Computed values

Ba2Bi (I4/mmm), Sn substituting for Bi, 10% Sn; DFT-LDA; density of states within about 0.4 eV of the Fermi level: 0.533 states/eV per atom
orthorhombic SrCuO₂, Na_Sr, substitution level 1/8; N12; density of states within about 0.4 eV of the Fermi level: 0.177 states/eV per atom
HfMoN₂ (P312), vanadium incorporated on the Mo sublattice (site 3 of 3), substitution level 1/9; r2SCAN meta-GGA; density of states within about 0.4 eV of the Fermi level: 0.335 states/eV per atom
Ni2GaS3 (Cc), neutral S vacancy (site 3 of 3), 36-atom cell; HSE12s; density of states within about 0.4 eV of the Fermi level: 0.272 states/eV per atom